First-principles data

BiCrUO6 (P-31c); hybrid DFT (HSE06); calculated band gap: 3.05 eV
NiCoCr₄S₈ (No. 216); DFT (r2SCAN); volume: 17.2 Å³ per atom
Mg₄IrPt₂ (No. 166); DFT (r2SCAN); bulk modulus: 107 GPa
MnGa (C2/m); DFT (r2SCAN); largest spin moment within a sphere: 3.48 μB
Li₆Np₂O₇ (No. 2); r2SCAN+U; sizes of spin moments (with spin-orbit coupling, Np): 2.41 μB
CaNiCuAl (R3m); DFT (r2SCAN); resistivity times mean free path along worst axis: 26.0 ×10⁻¹⁶ Ω m²
BaTm2Se4 (Pnma); r2SCAN+rVV10 shifted to the HSE06 gap (remark: 4f levels left out); calculated onset above band gap: 0.87 eV; onset of direct absorption at 10 per μm: 3.60 eV; direct absorption at 589 nm: 0.00 per μm; efficiency of an ideal solar cell 0.5 μm thick by direct absorption: 5.4 %
Hf₂CrFe₃ (No. 166); DFT (r2SCAN); formation energy: -0.10 eV per atom
Rb₂UPuS₄ (No. 10); r2SCAN+rVV10; mean Bader charge (Rb): 0.79 e; mean Bader charge (U): 1.97 e; mean Bader charge (Pu): 1.76 e; mean Bader charge (S): -1.33 e
Heusler Ni2ZrIn (Fm-3m); DFT (r2SCAN); bulk modulus: 154 GPa
ScHfS₃ (No. 11); DFT (r2SCAN); nearest neighbours (Hf–S): 2.52 Å; nearest neighbours (Sc–S): 2.53 Å
RhPt₆Ag (No. 123); DFT (r2SCAN); sizes of spin moments (with spin-orbit coupling, Rh): 0.94 μB; sizes of spin moments (with spin-orbit coupling, Pt): 0.22 μB; net spin moment (with spin-orbit coupling): 2.15 μB per formula unit